- a-SiO$_{2}$ surface with OH coverage of 4.1 nm⁻², etch step (*O)2SiF2 + HCl(g) + NH3(g) → (*O)SiClF2 + *OH + NH3(g) (HCl breaking the Si-O back bond, with NH3 as the proton's relay; once the site has reacted with 1 HF), site: Si, initial bonds: F 1.57 Å, F 1.58 Å, O 1.60 Å, O 1.61 Å, bond broken: 1.61 Å, cell area: 1.45 nm²: HSE06-D3(BJ)//r²SCAN+rVV10 with a CCSD(T) cluster correction (remark: r2SCAN+rVV10 missed its lab check on barriers; a higher saddle may lie on the way; a proton is already shared or passed in the adsorbed state; one patch of a glass that a learned potential made; one site of one small amorphous model; the saddle covers only a later part of the step; the surface is metastable, as it has a lower form) energy barrier from the adsorbed reactants to the transition state 1.44 eV, effective barrier (largest energy rise from an earlier to a later state along the pathway, including desorption) 1.90 eV